wurtzite gallium nitride [P63mc, hexagonal], silicon–scandium defect pair (Si_Ga–Sc_Ga), charge +1, C1 symmetry, local vibrational mode: the 2nd highest of 7, mainly a stretch of N-Si by r²SCAN -> change in harmonic wavenumber when the defect's silicon-28 atom is replaced by silicon-30 -5.5 cm-1, harmonic wavenumber shift Δν for ¹⁵N-for-¹⁴N substitution at one nitrogen atom 1.77 Å from the defect's silicon -13.5 cm-1
MgO [Fm-3m], N on O's site, charge +4, Cs symmetry, local vibrational mode: the 4th highest of 4, mainly a stretch of Mg-N by r²SCAN (remark: its lab check passed, but had no case like this; may lie within the host's longitudinal optical band) -> Δω_harm (¹⁴N → ¹⁵N at the defect N) -5.7 cm-1, isotope shift of the harmonic wavenumber (²⁶Mg in place of ²⁴Mg at a Mg 1.96 Å from the defect's N) -7.3 cm-1
alpha-SnO [P4/nmm], interstitial H, charge +1, C1 but nearly Cs symmetry, local vibrational mode: the highest of 3, mainly a stretch of O-H by r²SCAN (remark: the structure may be metastable in r2SCAN) -> Δω_harm (H→D at the defect) -889.0 cm-1, harmonic isotopic frequency ratio ω_H/ω_D (D substituted for the H atom of the defect) 1.373, harmonic isotopic shift on replacing ¹⁶O with ¹⁸O at a site 0.99 Å from the defect's H -11.0 cm-1
wurtzite aluminum nitride [P63mc, hexagonal], nitrogen–germanium defect pair (N_i–Ge_Al), charge +1, Cs symmetry, local vibrational mode: the only one, mainly a stretch of N-N by r²SCAN -> Δω_harm (¹⁴N → ¹⁵N at the defect N) -20.5 cm-1, harmonic isotopic shift on substituting ¹⁵N for ¹⁴N at a site 1.35 Å from the defect's N -21.8 cm-1
A-type lanthanum oxide, nitrogen–aluminum defect pair (N_O–Al_La), charge +2, at a 4-fold site of O, C1 symmetry, local vibrational mode: the 5th highest of 5, shared by the defect's Al and N by r²SCAN (remark: its lab check passed, but had no case like this) -> Δω_harm (¹⁴N → ¹⁵N at the defect N) -11.1 cm-1, harmonic isotopic shift on replacing ¹⁶O with ¹⁸O at a site 1.78 Å from the defect's Al -4.2 cm-1
θ-alumina [C2/m, monoclinic], hydrogen–hafnium defect pair (H_i–Hf_Al), charge -1, Cs symmetry, local vibrational mode: the 2nd highest of 3 by r²SCAN -> Δω_harm (H→D at the defect) -408.5 cm-1, harmonic isotopic frequency ratio ω_H/ω_D (D substituted for the H atom of the defect) 1.378
cubic indium oxide, silicon–aluminum defect pair (Si_In–Al_In), charge +1, C1 symmetry, local vibrational mode: the 5th highest of 8 found about its light atoms, mostly of atoms other than the defect's Si and Al by r²SCAN (remark: its lab check passed, but had no case like this; the structure may be metastable in r2SCAN; the defect has a further local mode, which wasn't calculated) -> change in harmonic wavenumber when the defect's silicon-28 atom is replaced by silicon-30 -1.1 cm-1, harmonic isotopic shift on replacing ¹⁶O with ¹⁸O at a site 1.84 Å from the defect's Al -20.2 cm-1
2H-tungsten diselenide, hydrogen–tantalum defect pair (H_i–Ta_W), 2H polytype, at the measured lattice, charge 0, C2v symmetry, local vibrational mode: the 3rd highest of 3 by r²SCAN -> Δω_harm (H→D at the defect) -236.8 cm-1, harmonic isotopic frequency ratio ω_H/ω_D (D substituted for the H atom of the defect) 1.408
4H-silicon carbide, vanadium dopant on a silicon site neighboring a magnesium dopant on a silicon site, 4H polytype, charge -2, C1 symmetry, local vibrational mode: the 2nd highest of 4, mostly of atoms other than the defect's Mg, in a phonon gap by r²SCAN (remark: its lab check passed, but had no case like this) -> Δω_harm (²⁴Mg → ²⁶Mg at the defect Mg) -1.6 cm-1
zinc-blende ZnS [F-43m], vacancy of S next to interstitial H, charge -1, C2v symmetry, local vibrational mode: the 2nd highest of 3, a bend or wag of H across its bonds to Zn and Zn by r²SCAN (remark: the cell may be too small) -> Δω_harm (H→D at the defect) -188.6 cm-1, harmonic isotopic frequency ratio ω_H/ω_D (D substituted for the H atom of the defect) 1.395
HfO2 [Pca21], Y on Hf's site next to interstitial H, charge -2, C1 symmetry, local vibrational mode: the 3rd highest of 3 by r²SCAN -> Δω_harm (H→D at the defect) -290.8 cm-1, harmonic isotopic frequency ratio ω_H/ω_D (D substituted for the H atom of the defect) 1.344
α-germanium, silicon–boron defect pair (Si_Ge–B_Ge), at the measured lattice, charge -1, C3v symmetry, local vibrational mode: the 2nd highest of 4, 2-fold degenerate by r²SCAN -> isotopic shift Δν in the harmonic approximation (¹⁰B relative to ¹¹B at the B atom of the defect) 23.4 cm-1
carbon (C) [Fd-3m, cubic], interstitial carbon (C_i), charge +1, D2 but nearly D2d symmetry, local vibrational mode: the 2nd highest of 2 by r²SCAN -> harmonic vibrational frequency shift on substituting ¹³C for the defect's ¹²C -28.4 cm-1
CuAu-I ordered InGaAs2, hydrogen–silicon defect pair (H_i–Si_In), In and Ga in alternate (001) planes (the real alloy is mostly random), charge 0, Cs symmetry, local vibrational mode: the 3rd highest of 5, a bend or wag of H across its bond to Si by r²SCAN -> Δω_harm (H→D at the defect) -233.5 cm-1, harmonic isotopic frequency ratio ω_H/ω_D (D substituted for the H atom of the defect) 1.400
cubic yttrium oxide, vacancy–nitrogen defect pair (V_Y–N_O), charge +4, C1 symmetry, local vibrational mode: the 2nd highest of 6 by r²SCAN (remark: its lab check passed, but had no case like this) -> Δω_harm (¹⁴N → ¹⁵N at the defect N) -32.5 cm-1
zincblende gallium arsenide [F-43m, cubic], lithium–gallium defect pair (Li_i–Ga_As), charge -1, C3v symmetry, local vibrational mode: the highest of 3, mainly a stretch of Ga-Li by r²SCAN -> harmonic frequency shift on replacing the defect's ⁷Li with ⁶Li 28.9 cm-1
zinc-blende InP [F-43m], N on P's site next to interstitial H, charge +1, C3v symmetry, local vibrational mode: the 4th highest of 4 by r²SCAN (remark: may lie within the host's longitudinal optical band) -> Δω_harm (H→D at the defect) -5.4 cm-1, harmonic isotopic frequency ratio ω_H/ω_D (D substituted for the H atom of the defect) 1.015, Δω_harm (¹⁴N → ¹⁵N at the defect N) -5.5 cm-1
zinc-blende GaP [F-43m], O on P's site next to interstitial H, charge 0, C3v symmetry, local vibrational mode: the 4th highest of 4, in a phonon gap by r²SCAN (remark: its lab check passed, but had no case like this; the cell may be too small) -> ν_harm(¹⁸O) − ν_harm(¹⁶O) for isotopic substitution of the defect O -14.4 cm-1
c-boron nitride, hydrogen–vacancy defect pair (H_i–V_N), charge +1, nearly C3v symmetry, local vibrational mode: the only one, mainly a stretch of B-H by r²SCAN -> Δω_harm (H→D at the defect) -583.4 cm-1, harmonic isotopic frequency ratio ω_H/ω_D (D substituted for the H atom of the defect) 1.362, isotopic shift of the harmonic frequency on replacing ¹¹B with ¹⁰B at one site 1.22 Å from the H atom of the defect 6.9 cm-1
wurtzite zinc oxide, silicon–sodium defect pair (Si_Zn–Na_Zn), charge +1, C1 symmetry, local vibrational mode: the 2nd highest of 4 by r²SCAN (remark: its lab check passed, but had no case like this) -> change in harmonic wavenumber when the defect's silicon-28 atom is replaced by silicon-30 -12.1 cm-1, harmonic isotopic shift on replacing ¹⁶O with ¹⁸O at a site 1.67 Å from the defect's Si -15.8 cm-1
2H-molybdenum disulfide, hydrogen–vacancy defect pair (H_i–V_Mo), 2H polytype, at the measured lattice, charge -3, Cs symmetry, local vibrational mode: the 3rd highest of 3, a bend or wag of H across its bond to S by r²SCAN (remark: the structure may be metastable in r2SCAN) -> Δω_harm (H→D at the defect) -178.5 cm-1, harmonic isotopic frequency ratio ω_H/ω_D (D substituted for the H atom of the defect) 1.365, Δω_harm (³²S → ³⁴S, one S at 1.35 Å from the defect H atom) -0.8 cm-1
monoclinic gallium oxide, silicon–aluminum defect pair (Si_Ga–Al_Ga), charge +1, at a 6-fold site of Ga and a 4-fold site of Ga, Cs symmetry, local vibrational mode: the 3rd highest of 4 by r²SCAN (remark: its lab check passed, but had no case like this) -> change in harmonic wavenumber when the defect's silicon-28 atom is replaced by silicon-30 -9.1 cm-1
HfZrO4 [Pc], Al on Zr's site next to C on O's site, polar orthorhombic phase, Hf and Zr in alternate (001) planes, charge +3, at a 3-fold site of O, C1 symmetry, local vibrational mode: the 3rd highest of 3 by r²SCAN (remark: its lab check passed, but had no case like this; may lie within the host's longitudinal optical band) -> harmonic vibrational frequency shift on substituting ¹³C for the defect's ¹²C -5.5 cm-1
m-zirconia, titanium–nitrogen defect pair (Ti_Zr–N_O), charge +4, at a 3-fold site of O, C1 symmetry, local vibrational mode: the 2nd highest of 2, an asymmetric O-N-O stretch by r²SCAN (remark: its lab check passed, but had no case like this) -> Δω_harm (¹⁴N → ¹⁵N at the defect N) -18.4 cm-1, harmonic isotopic shift on replacing ¹⁶O with ¹⁸O at a site 1.39 Å from the defect's N -11.3 cm-1